DFT results

formula; system; functional; remark; thermochemical threshold energy at 0 K [eV]
gas-phase dissociative electron attachment e⁻ + HfCpH → HfCp + H⁻; -; PBE0-D3(BJ)//ωB97X-D3(BJ); "not checked against measurements; a ground state's spin is unsure; a structure keeps a stray imaginary mode"; 2.42
gas-phase dissociative ionization e⁻ + CF3CF=CHF → CHF=CF + CF3⁺ + 2 e⁻; parent molecule: (Z)-1,2,3,3,3-pentafluoropropene; PBE0-D3(BJ)//ωB97X-D3(BJ); -; 13.59
gas-phase dissociative ionization e⁻ + MoCl4(OEt) → MoCl3(OEt) + Cl⁺ + 2 e⁻; -; B2GP-PLYP-D3(BJ)//ωB97X-D3(BJ); not checked against measurements; 15.45
the gas-phase ion-pair formation e⁻ + YCl3(SMe2) → YCl3⁻ + Me2S⁺ + e⁻; -; PBE0-D3(BJ)//ωB97X-D3(BJ); not checked against measurements; 8.20
gas-phase ion-pair formation e⁻ + HfCl2(OMe) → HfCl2⁻ + OCH3⁺ (rearranged) + e⁻; -; B2GP-PLYP-D3(BJ)//ωB97X-D3(BJ); not checked against measurements; 11.19
gas-phase ion-pair formation e⁻ + pyrazole → C3H3N2⁺ (SMILES C1=C[N]N=C1) + H⁻ + e⁻; -; PBE0-D3(BJ)//ωB97X-D3(BJ); not checked against measurements; 13.43
the gas-phase ion-pair formation e⁻ + Et2S2 → CH3CH2SSCH2⁺ (rearranged) + CH3⁻ + e⁻; parent molecule: diethyl disulfide; PBE0-D3(BJ)//ωB97X-D3(BJ); not checked against measurements; 10.24
gas-phase dissociative electron attachment e⁻ + GeMe3(iPr) → GeMe2(iPr) + CH3⁻; -; ωB97M-V//ωB97X-D3(BJ); not checked against measurements; 3.39
electron-impact fragmentation of WSF4 gas into the cation WF4⁺ and the atomic anion S⁻; -; ωB97M-V//ωB97X-D3(BJ); "not checked against measurements; unsure, as CCSD(T) disagrees"; 11.56
the gas-phase dissociative ionization e⁻ + HfCl4(SMe2) → HfCl4⁺ + Me2S + 2 e⁻; -; r2SCAN-D4//ωB97X-D3(BJ); not checked against measurements; 11.96
gas-phase ion-pair formation e⁻ + Zr(OtBu)4 → Zr(OtBu)3⁺ + OtBu⁻ + e⁻; -; ωB97M-V//ωB97X-D3(BJ); not checked against measurements; 8.81
dissociative electron ionisation of isolated NbF5(C2H4) (products: NbF5, C2H4⁺, 2 e⁻); -; ωB97M-V//ωB97X-D3(BJ); not checked against measurements; 10.61
gas-phase dissociative ionization e⁻ + TiCl3(OSiMe3) → TiCl2(OSiMe3) + Cl⁺ + 2 e⁻; -; PBE0-D3(BJ)//ωB97X-D3(BJ); not checked against measurements; 16.94
dissociative electron ionisation of an isolated NbF2Cl3 molecule giving neutral NbF2Cl2, Cl⁺ and 2 outgoing electrons; -; B2GP-PLYP-D3(BJ)//ωB97X-D3(BJ); not checked against measurements; 16.20
O atom elimination from In(O)H upon gas-phase electron capture to leave the InH⁻ anion; -; r2SCAN-D4//ωB97X-D3(BJ); not checked against measurements; 3.13
reaction C2F5(g) + e⁻ → CF3CF⁺(g) + F(g) + 2e⁻; parent molecule: pentafluoroethyl radical; CCSD(T)//ωB97X-D3(BJ); not checked against measurements; 15.17
gas-phase ion-pair formation e⁻ + PCl2(NEtMe) → PCl(NEtMe)⁺ + Cl⁻ + e⁻; -; ωB97M-V//ωB97X-D3(BJ); not checked against measurements; 6.44
the gas-phase ion-pair formation e⁻ + HO2 → O2⁺ + H⁻ + e⁻; parent molecule: hydroperoxyl radical; B2GP-PLYP-D3(BJ)//ωB97X-D3(BJ); not checked against measurements; 13.53
gas-phase dissociative electron attachment e⁻ + SiMe2(NHSiMe3) → SiMe(NHSiMe3) + CH3⁻; -; ωB97M-V//ωB97X-D3(BJ); not checked against measurements; 1.98
gas-phase dissociative ionization e⁻ + ZnMe2(NMe3) → ZnMe(NMe3) + CH3⁺ + 2 e⁻; -; ωB97M-V//ωB97X-D3(BJ); not checked against measurements; 12.95
dissociative electron ionisation of an isolated SiF3O molecule giving neutral SiF3, O⁺ and 2 outgoing electrons; -; B2GP-PLYP-D3(BJ)//ωB97X-D3(BJ); not checked against measurements; 18.50
gas-phase DEA pathway of Si2H5(NiPr2) with NiPr2⁻ as the ionic fragment and Si2H5 as the neutral fragment; parent molecule: (diisopropylamino)disilane; r2SCAN-D4//ωB97X-D3(BJ); not checked against measurements; 2.60
gas-phase dissociative ionization e⁻ + GeMe(SiH3) → Ge(SiH3) + CH3⁺ + 2 e⁻; -; r2SCAN-D4//ωB97X-D3(BJ); not checked against measurements; 12.61
the gas-phase dissociative ionization e⁻ + Hnacnac → CH3NHCCHC(CH3)NCH3⁺ + CH3 + 2 e⁻; parent molecule: N,N'-dimethyl-2,4-pentanediimine (enamine); B2GP-PLYP-D3(BJ)//ωB97X-D3(BJ); this method's mean absolute error is over its lab check's limit; 10.05
gas-phase dissociative ionization e⁻ + Se(OMe) → Se⁺ + OCH3 + 2 e⁻; -; r2SCAN-D4//ωB97X-D3(BJ); not checked against measurements; 12.11
dissociative electron attachment to gas-phase ClOF yielding O⁻ and ClF; -; r2SCAN-D4//ωB97X-D3(BJ); not checked against measurements; 0.55
gas-phase dissociative ionization e⁻ + Hf(NEtMe)3 → Hf(NEtMe)2 + NEtMe⁺ (rearranged) + 2 e⁻; -; B2GP-PLYP-D3(BJ)//ωB97X-D3(BJ); not checked against measurements; 9.05
the gas-phase dissociative electron attachment e⁻ + HfCl(NMe2)3 → HfCl(NMe2)2⁻ + NMe2; -; r2SCAN-D4//ωB97X-D3(BJ); not checked against measurements; 3.65
dissociative electron ionisation of isolated Si(SiCl3)Cl (products: SiCl, SiCl3⁺, 2 e⁻); -; ωB97M-V//ωB97X-D3(BJ); not checked against measurements; 10.36
the gas-phase dissociative ionization e⁻ + GeHMe3 → GeMe3⁺ + H + 2 e⁻; -; PBE0-D3(BJ)//ωB97X-D3(BJ); not checked against measurements; 9.76
gas-phase dissociative ionization e⁻ + Ni(dmamp) → Ni + dmamp⁺ (rearranged) + 2 e⁻; dmamp: 1-dimethylamino-2-methyl-2-propoxo; PBE0-D3(BJ)//ωB97X-D3(BJ); "not checked against measurements; the double hybrid and the other functionals disagree"; 8.26
gas-phase ion-pair formation e⁻ + InMe3(PMe3) → InMe2(PMe3)⁺ + CH3⁻ + e⁻; -; ωB97M-V//ωB97X-D3(BJ); not checked against measurements; 7.55